First-principles data

Within transition-state theory on ωB97M-V//r²SCAN+rVV10, the reaction O-H* + TiCl4 → O-TiCl3* + HCl on methylated a-SiO2 (SiOCH model) with 2.8 Si-CH3 and 1.4 OH per nm² (1.45 nm² cell, gas at 10 Pa) (remark: r2SCAN+rVV10 missed its lab check on sticking probabilities; one patch of a glass that a learned potential made; the slab may have a lower form) is found to have an activation energy of the reaction from the adsorbed state, from the local Arrhenius slope at 250 °C of 0.58 eV, a log10 of the rate constant from the adsorbed state in s⁻¹ at 250 °C of 7.0, a log10 of the back-reaction rate constant in s⁻¹ at 250 °C of 5.1 and a log10 of the reaction probability at 250 °C of -4.9.

Within transition-state theory on r²SCAN+rVV10, the reaction [C6H6N]* + WCl5 → Cl* + [C6H6N]WCl4 at a full inhibitor layer of aniline (bound by aniline + OH* → C6H6N* + H2O; 4.5 per nm²) on amorphous Al2O3 surface with an OH density of 7.2 nm⁻² (1.11 nm² cell, gas at 10 Pa) (remark: not checked against measurements; one patch of a glass that a learned potential made; the slab has a lower form; the top may be a constrained point on the way into the layer; with estimated vibrations) is found to have an activation energy of the reaction from the adsorbed state, from the local Arrhenius slope at 400 °C of 2.40 eV, a log10(ν / s⁻¹) of the reaction out of the adsorbed state at 400 °C of 11.8, a log10 of the rate constant from the adsorbed state in s⁻¹ at 400 °C of -6.1, a log10 of the back-reaction rate constant in s⁻¹ at 400 °C of -7.4 and a log10 of the reaction probability at 400 °C of -20.6.

Within transition-state theory on HSE06-D3(BJ)//r²SCAN+rVV10, the reaction O-H* + Ru(EtCp)2 → O-Ru(EtCp)* + EtCpH (Ru(EtCp)2 = bis(ethylcyclopentadienyl)ruthenium) at a full inhibitor layer of acetylacetone (enol) (bound by Hacac + OH* → C5H7O2* + H2O; 3.3 per nm²) on amorphous HfO2 surface with an OH density of 6.7 nm⁻² (1.19 nm² cell, gas at 10 Pa) (remark: not checked against measurements; a higher saddle may lie on the way; a surface atom is drawn up, over an unknown barrier; an unconfirmed saddle; crowded by its periodic images; one patch of a glass that a learned potential made; with estimated vibrations) is found to have an activation energy of the reaction from the adsorbed state, from the local Arrhenius slope at 250 °C of 4.66 eV and a log10 of the rate constant from the adsorbed state in s⁻¹ at 250 °C of -32.4.

The reaction BuCN → C5H8N* + H* (by C-H scission; BuCN = pentanenitrile) on bare Cu(111) surface (0.88 nm² cell, gas at 10 Pa) was studied in transition-state theory on r²SCAN+rVV10 (remark: this method missed its lab check on sticking probabilities), where its activation energy of the reaction from the adsorbed state, from the local Arrhenius slope at 250 °C equals 1.02 eV, its log10(ν / s⁻¹) of the reaction out of the adsorbed state at 250 °C equals 13.2, its log10 of the rate constant from the adsorbed state in s⁻¹ at 250 °C equals 3.4, its log10 of the back-reaction rate constant in s⁻¹ at 250 °C equals 8.0 and its log10 of the reaction probability at 250 °C equals -5.5.

Within transition-state theory on optB88-vdW//r²SCAN+rVV10, the reaction Ru(tmm)(CO)3 → C7H5O3Ru* + H* (by C-H scission; Ru(tmm)(CO)3 = tricarbonyl(trimethylenemethane)ruthenium) at a full inhibitor layer of butanethiol (bound by BuSH → C4H9S* + ½ H2; 5.7 per nm²), less one molecule per cell, on bare Ru(0001) surface (1.57 nm² cell, gas at 10 Pa) (remark: not checked against measurements; an unconfirmed saddle; with estimated vibrations) is found to have an activation energy of the reaction from the adsorbed state, from the local Arrhenius slope at 250 °C of 1.18 eV, a log10 of the rate constant from the adsorbed state in s⁻¹ at 250 °C of 1.1, a log10 of the back-reaction rate constant in s⁻¹ at 250 °C of 6.5 and a log10 of the reaction probability at 250 °C of -10.9.

The reaction O-H* + Mo(NtBu)2(NMe2)2 → O-Mo(NtBu)2(NMe2)* + HNMe2 (Mo(NtBu)2(NMe2)2 = bis(tert-butylimido)bis(dimethylamido)molybdenum) on β-Si3N4(0001) surface with OH and NH densities of 6.0 and 6.0 nm⁻², respectively (1.50 nm² cell, gas at 10 Pa) was studied in transition-state theory on rev-vdW-DF2//r²SCAN+rVV10 (remark: this method missed its lab check on sticking probabilities; a lower path may exist; the saddle may be that of another motion; the slab has a lower form), where its activation energy of the reaction from the adsorbed state, from the local Arrhenius slope at 250 °C equals 0.10 eV, its log10 of the rate constant from the adsorbed state in s⁻¹ at 250 °C equals 10.8, its log10 of the back-reaction rate constant in s⁻¹ at 250 °C equals 10.4 and its log10 of the reaction probability at 250 °C equals -0.9.

Within transition-state theory on r²SCAN+rVV10, the reaction HfCl4 → HfCl3* + Cl* at a full inhibitor layer of tris(dimethylamino)(methyl)silane (bound by SiMe(NMe2)3 → SiC5H15N2* + C2H6N*; 1.3 per nm²) on bare W(110) surface (1.48 nm² cell, gas at 10 Pa) (remark: not checked against measurements; a higher saddle may lie on the way; from a constrained structure, not a true saddle; the inhibitors move aside, over an unknown barrier; the top may be a constrained point on the way into the layer; with estimated vibrations) is found to have an activation energy of the reaction from the adsorbed state, from the local Arrhenius slope at 250 °C of 0.59 eV, a log10(ν / s⁻¹) of the reaction out of the adsorbed state at 250 °C of 11.3, a log10 of the rate constant from the adsorbed state in s⁻¹ at 250 °C of 5.6 and a log10 of the reaction probability at 250 °C of -7.4.